Computed values

formula	space group	functional	calculated band gap [eV]
TlF3·H2O	C2/m, no. 12	HSE06	4.03